First-principles data

| compound | symmetry | system | method | remark | surface energy [J/m^2] |
|---|---|---|---|---|---|
| hexagonal RuIr(11-20) surface | #187 | slab thickness = 8.1 Å | PW91 | doubtful: it includes the strain energy of another functional's geometry | 3.49 |
| orthorhombic Ga3As2Sb(010) surface | #44 | slab thickness = 18.6 Å | DFT (r2SCAN) | doubtful: it includes the strain energy of another functional's geometry | 0.72 |
| lithium niobate-type zinc metagermanate(11-20) surface | - | slab thickness = 5.1 Å | rigid-ion Morse (force field) | - | 1.73 |
| orthorhombic titanium orthosilicate(100) surface | #65 | slab thickness = 6.3 Å | rigid-ion Morse (force field) | - | 1.76 |
| TiWC | P3m1 | (11-20) surface, 6.0 Å film | PET-OMAD-S (machine-learned potential) | - | 3.59 |
| rhombohedral SnZnSeTe(11-20) surface | #160 | slab thickness = 6.1 Å | PET-OMAD-S (machine-learned potential) | - | 0.40 |
| chalcopyrite CdSnAs2 | I-42d | (110) surface, 6.5 Å film | SevenNet-l3i5 (machine-learned potential) | - | 0.41 |
| CsKSnCl6 | F-43m | (110) surface, 11.1 Å film | MACE-MPA-0 (machine-learned potential) | - | 0.07 |